First-principles data

We ran DFT (PBEsol) on a CoPtNi2(100) slab (I4/mmm, #139) (3.6 Å film) and found that its nearest-neighbor distance averaged over all atoms is 2.419 Å, its slab thickness between the outermost nuclei is 1.924 Å and its shortest interatomic distance is 2.401 Å.

We ran HSE06 hybrid DFT on Se substituting for Cl in BaVO3Cl (Pnma) (1 in 8) and found that its substitution energy E_sub is 3.34 eV.

When a substitutional Ta impurity at the Fe site (Ta_Fe) in L12 Fe3Pt (1 in 24) is calculated with DFT (PBEsol), the length of lattice vector a is 3.683 Å, the mean dopant-site bond length (CN = 12) is 2.659 Å and the relative change in mean atomic volume is 0.799 %.

When ordered Si0.5Ge0.25Sn0.25 (Ama2, #40) is calculated with DFT (PBEsol), the K_0 is 64 GPa.

We ran DFT (PBEsol) on Hf2Ti2BiSb (I4mm, #107) and found that its average volume per atom is 20.2 Å³ per atom.

When a slab model of the (11-20) surface of radium oxide (RaO) (about 12 Å thick, with Sr for the outermost Ra) is calculated with HSEsol+SOC, the computed minimum vertical band gap is 2.429 eV.

When Sn2MgO3 (Pmn21, #31) is calculated with r2SCAN meta-GGA, the strong-absorption onset (α = 10 μm⁻¹) is 2.085 eV, the reflectivity R(λ = 589 nm) is 25.23 %, the optical constant n at 589 nm is 2.924, the k (589 nm) is 0.494, the optical constant n at 193 nm is 1.743 and the k (193 nm) is 1.009.

When Cl substituting for O (3-fold site) in Na2CoSnO4 (P2/m) (1 in 16) is calculated with DFT (PBEsol), the total magnetization of the cell is 11.06 μ_B and the largest on-site spin moment is 2.434 μ_B.

We ran DFT (PBEsol) on a substitutional Sb impurity at the Se site (Sb_Se) in a sheet of Zr2VSe6 (1 in 24) (remark: doubtful) and found that its vacuum work function is 5.32 eV.

When a neutral Zr vacancy (V_Zr) (site 2 of 2) in CaZr3N4 (P63/mmc, #194) (48-atom cell, from the pure elements) is calculated with r2SCAN meta-GGA, the E_form is 4.46 eV.

When a substitutional Cl impurity at the Si site (Cl_Si) in magnesium silicide (Mg2Si) (Fm-3m, #225) (1 in 16) is calculated with SCAN (remark: doubtful: it includes the strain energy of another functional's geometry), the substitution energy E_sub is 0.09 eV.

We ran r²SCAN+rVV10 on a substitutional Ni impurity at the Pd site (Ni_Pd) in La2PdGe2 (C2/m, #12) (1 in 6) and found that its N(E) within ~0.4 eV of E_F is 0.564 states/eV per atom.

We ran MACE-MPA-0 (machine-learned potential) on Sc4FeTe (C2/c, #15) and found that its ΔH_f is -0.48 eV atom⁻¹.

We ran r²SCAN+rVV10 on the (11-20) surface of Ru2CoNi2Al3 (R3m) (6.1 Å film) and found that its N(E) within ~0.2 eV of E_F is 0.525 states/eV per atom, its electron spin polarization in an energy window around E_F is -20.46 % and its largest on-site spin moment is 2.234 μ_B.

We ran PET-MAD-S 1.6 (machine-learned potential) on a neutral Pt-on-Si antisite defect (Pt_Si) in PtSiSb (Pbca, #61) (24-atom cell, from the pure elements) and found that its E_form is 1.40 eV.

We ran r2SCAN meta-GGA on Tl substituting for Ga in In2GaAlS6 (C2/c) (1 in 4) and found that its length of lattice vector a is 11.59 Å, its cell length b is 15.71 Å, its lattice parameter c is 6.042 Å, its mean dopant-site bond length (CN = 4) is 2.531 Å and its relative change in mean atomic volume is 2.147 %.

We ran r2SCAN meta-GGA on a neutral Pt vacancy in CoPtF6 (P-31c) (48-atom cell) and found that its total magnetization of the cell is 22 μ_B and its largest on-site spin moment is 2.903 μ_B.

When ScIn2N3 (P3m1) is calculated with HSE06 hybrid DFT, the length of lattice vector a is 3.507 Å and the lattice parameter c is 8.521 Å.

We ran optB88-vdW on Ta2Ni4AlGe5 (I4/mmm, #139) (remark: doubtful: it includes the strain energy of another functional's geometry) and found that its ΔH_f is 0.01 eV atom⁻¹.

We ran DD-RSH-CAM on Mg2PbMnO6 (R3, #146) and found that its largest on-site spin moment is 3.305 μ_B.

When a slab model of the (11-20) surface of barium hexafluorotitanate (BaTiF6) (about 7 Å thick) is calculated with r2SCAN meta-GGA, the E_vac − E_VBM is 9.65 eV.

When a neutral Nb vacancy (V_Nb) in NbWSi3C5 (P3m1, #156) (40-atom cell, from the pure elements) is calculated with DFT-LDA (remark: doubtful: it includes the strain energy of another functional's geometry), the E_form is 4.14 eV.

We ran r2SCAN meta-GGA on a substitutional Al impurity at the Ga site (Al_Ga) in Mg2Pt3Ga2 (R-3m, #166) (1 in 14) and found that its N(E) within ~0.4 eV of E_F is 0.223 states/eV per atom.

We ran DFT (PBEsol) on a CaMg3(10-10) slab (P63/mmc, #194) (11.7 Å film) and found that its vacuum work function is 2.97 eV.